| crystal | case | method | Si-F distance at the transition state (a bond that the reaction forms) [Å] | N-H distance at the transition state (a bond that the reaction forms) [Å] | H-H distance at the transition state (a bond that the reaction forms) [Å] | F-H distance at the transition state (a bond that the reaction breaks) [Å] | N-H distance at the transition state (a bond that the reaction breaks) [Å] | Si-H distance at the transition state (a bond that the reaction breaks) [Å] |
|---|---|---|---|---|---|---|---|---|
| Si(111), with one H on each top Si atom | etch step (*Si)3SiH + HF(g) + NH3(g) → (*Si)3SiF + H2(g) + NH3(g) (HF replacing H, with NH3 as the proton's relay), 1.15 nm² cell | r²SCAN+rVV10 | 1.75 | 1.04 | 1.68 | 1.71 | 1.04 | 1.58 |